First-principles data

Q: What does MACE-MPA-0 (machine-learned potential) give for rhombohedral Mg3Cd4O7 [R3m]?
A: The formation energy is -1.78 eV/atom.